Crystal  Symmetry  Method  Result
CsScSe4  P4/nbm  HSE06  calculated least direct gap 1.49 eV; calculated band gap with spin-orbit coupling 0.92 eV
KSeO2Cl  P2_1/m  HSE06  calculated least direct gap 2.97 eV; calculated band gap with spin-orbit coupling 2.96 eV
Li4TiF7  Imm2  HSE06  calculated least direct gap 3.34 eV
CsV(C2O4)2·6H2O  C2/m  HSE06  calculated least direct gap 3.80 eV